Computed values

(0001)-oriented wurtzite-type ZnO between W-terminated WN(0001) electrodes at zero bias, 8 cation planes thick, NiAs-type WN strained to fit the film, single domain | PBEsol with a finer k-mesh on r²SCAN+rVV10 geometries (remark: the same calculation in r2SCAN+rVV10 missed its lab check; an interface reacted; carriers spilled into the film in r2SCAN+rVV10, so barriers and fields reflect a pinned band edge, not the interface; includes any change in the interface's bonding) | change in the electron barrier on polarization switching (pointing away from the electrode minus toward it): 1.34 eV
a shorted capacitor of polar (Pca21) Hf0.5Zr0.5O2 (001) between Ti-ended TiN(111) electrodes, 8 cation planes thick, ordered alloy, rock-salt TiN strained to fit the film, single domain, polarization counted from cubic fluorite, with Sn in place of all the outermost cations at its top interface, at the top electrode | spin-polarized r²SCAN+rVV10 on geometries relaxed without spin (remark: the same calculation in r2SCAN+rVV10 missed its lab check; an interface reacted; includes any change in the interface's bonding) | change in the electron barrier on polarization switching (pointing away from the electrode minus toward it): 0.82 eV
a shorted capacitor of polar (Pca21) HfO2 (001) between Ti-ended TiN(111) electrodes, 8 cation planes thick, rock-salt TiN strained to fit the film, abrupt single-domain model, polarization counted from cubic fluorite, with 1 O added for each outermost cation at its top interface, at the bottom electrode | spin-polarized r²SCAN+rVV10 on geometries relaxed without spin (remark: the same calculation in r2SCAN+rVV10 missed its lab check; includes any change in the interface's bonding) | change in the electron barrier on polarization switching (pointing away from the electrode minus toward it): -0.23 eV
shorted FeCAP made of (001)-oriented Pca21 Hf0.5Zr0.5O2 and W(110) electrodes, 8 cation planes thick, ordered alloy, bcc W strained to fit the film, abrupt single-domain model, polarization counted from cubic fluorite, with Mo in place of the metal of the electrode's first plane at its top interface, at the top electrode | r²SCAN+rVV10 (remark: this method missed its lab check; includes any change in the interface's bonding) | change in the electron barrier on polarization switching (pointing away from the electrode minus toward it): 0.02 eV | effective screening length: 0.001 Å
a shorted capacitor of wurtzite Al0.67Sc0.33N (0001) on Pt(111) and under Au(111), 8 cation planes thick, ordered alloy with zigzag chains of the rarer cation, fcc Pt and fcc Au strained to fit the film, abrupt single-domain model, at the top electrode | spin-polarized r²SCAN+rVV10 on geometries relaxed without spin (remark: the same calculation in r2SCAN+rVV10 missed its lab check; includes any change in the interface's bonding) | change in the electron barrier on polarization switching (pointing away from the electrode minus toward it): 0.86 eV
Pca2_1 Hf0.5Zr0.5O2(111) ferroelectric capacitor with Rh(111) electrodes under short-circuit boundary conditions, 6 cation planes thick, ordered alloy, fcc Rh strained to fit the film, abrupt single-domain model, polarization counted from cubic fluorite, with 1 O removed for each outermost cation at its top interface, at the top electrode | TASK on r²SCAN+rVV10 geometries (remark: the same calculation in r2SCAN+rVV10 missed its lab check; includes any change in the interface's bonding) | change in the electron barrier on polarization switching (pointing away from the electrode minus toward it): 0.36 eV
wurtzite-type Ga0.67Sc0.33N(0001) capacitor with Ir-terminated IrAl(001) electrodes at zero bias, 8 cation planes thick, ordered alloy with zigzag chains of the rarer cation, CsCl-type IrAl strained to fit the film, abrupt single-domain model | LDA on r²SCAN+rVV10 geometries (remark: the same calculation in r2SCAN+rVV10 missed its lab check; includes any change in the interface's bonding) | change in the electron barrier on polarization switching (pointing away from the electrode minus toward it): 0.18 eV
orthorhombic (Pca2_1) ZrO2(001) ferroelectric capacitor with N-terminated WN(0001) electrodes at zero bias, 8 cation planes thick, NiAs-type WN strained to fit the film, abrupt single-domain model, polarization counted from cubic fluorite | LDA on r²SCAN+rVV10 geometries (remark: the same calculation in r2SCAN+rVV10 missed its lab check; the electrode is strained by up to 6.8%; an electrode reconstructed; includes any change in the interface's bonding) | change in the electron barrier on polarization switching (pointing away from the electrode minus toward it): -1.96 eV
Pca2_1 Hf0.5Zr0.5O2(111) ferroelectric capacitor with Pt(111) electrodes under short-circuit boundary conditions, 6 cation planes thick, ordered alloy, fcc Pt strained to fit the film, abrupt single-domain model, polarization counted from cubic fluorite, with 1 O removed for each outermost cation at its top interface, at the bottom electrode | RPBE on r²SCAN+rVV10 geometries (remark: the same calculation in r2SCAN+rVV10 missed its lab check; an electrode reconstructed; includes any change in the interface's bonding) | change in the electron barrier on polarization switching (pointing away from the electrode minus toward it): -0.18 eV
short-circuited TiC(001)/PbZr0.5Ti0.5O3(001)/TiC(001) heterostructure with PbZr0.5Ti0.5O3 in the tetragonal P4mm phase, 16 cation planes thick, ending in (Zr,Ti)O2 below and PbO above, ordered alloy, rock-salt TiC strained to fit the film, abrupt single-domain model, at the top electrode | PBEsol with a finer k-mesh on r²SCAN+rVV10 geometries (remark: the same calculation in r2SCAN+rVV10 missed its lab check; the electrode is strained by up to 7.7%; carriers spilled into the film in r2SCAN+rVV10, so barriers and fields reflect a pinned band edge, not the interface; includes any change in the interface's bonding) | change in the electron barrier on polarization switching (pointing away from the electrode minus toward it): 1.47 eV
shorted FeCAP made of (001)-oriented Pca21 HfO2 and W(110) electrodes, 8 cation planes thick, bcc W strained to fit the film, abrupt single-domain model, polarization counted from cubic fluorite, with 1/2 O removed for each outermost cation at its top interface, at the bottom electrode | TASK on r²SCAN+rVV10 geometries (remark: the same calculation in r2SCAN+rVV10 missed its lab check; includes any change in the interface's bonding) | change in the electron barrier on polarization switching (pointing away from the electrode minus toward it): -0.72 eV
Pca2_1 Hf0.5Zr0.5O2(111) ferroelectric capacitor with Ir(111) electrodes under short-circuit boundary conditions, 6 cation planes thick, ordered alloy, fcc Ir strained to fit the film, abrupt single-domain model, polarization counted from cubic fluorite, with 1/2 O removed and 1/2 N added for each outermost cation at its top interface, at the top electrode | PBEsol with a finer k-mesh on r²SCAN+rVV10 geometries (remark: the same calculation in r2SCAN+rVV10 missed its lab check; includes any change in the interface's bonding) | change in the electron barrier on polarization switching (pointing away from the electrode minus toward it): 0.22 eV
a shorted capacitor of polar (Pca21) HfO2 (001) between IrAl(110) electrodes, 8 cation planes thick, CsCl-type IrAl strained to fit the film, abrupt single-domain model, polarization counted from cubic fluorite | r²SCAN+rVV10 (remark: this method missed its lab check; sensitive to the k-mesh; includes any change in the interface's bonding) | change in the electron barrier on polarization switching (pointing away from the electrode minus toward it): -0.26 eV | effective screening length: -0.020 Å
tetragonal (P4mm) PbZr0.5Ti0.5O3(001) sandwiched between short-circuited Cr(001) electrodes, 17 cation planes thick, ending in PbO, ordered alloy, bcc Cr strained to fit the film, abrupt single-domain model | PBEsol with a finer k-mesh on r²SCAN+rVV10 geometries (remark: the same calculation in r2SCAN+rVV10 missed its lab check; sensitive to spin; a band edge is near the Fermi level in r2SCAN+rVV10, so carriers may spill into the film; electrons in the film probably pin an interface's barrier; includes any change in the interface's bonding) | change in the electron barrier on polarization switching (pointing away from the electrode minus toward it): -0.07 eV
shorted FeCAP made of (001)-oriented Pca21 HfO2 and Pd(111) electrodes, 8 cation planes thick, fcc Pd strained to fit the film, abrupt single-domain model, polarization counted from cubic fluorite | TASK on r²SCAN+rVV10 geometries (remark: the same calculation in r2SCAN+rVV10 missed its lab check; the electrode is strained by up to 5.3%; an electrode reconstructed; includes any change in the interface's bonding) | change in the electron barrier on polarization switching (pointing away from the electrode minus toward it): -0.78 eV
shorted capacitor of polar (Pca21) Hf0.5Zr0.5O2 (001) on Ti-ended TiN(111) and under Mo(110), 8 cation planes thick, ordered alloy, rock-salt TiN and bcc Mo strained to fit the film, abrupt single-domain model, polarization counted from cubic fluorite, at the top electrode | RPBE on r²SCAN+rVV10 geometries (remark: the same calculation in r2SCAN+rVV10 missed its lab check; includes any change in the interface's bonding) | change in the electron barrier on polarization switching (pointing away from the electrode minus toward it): -0.15 eV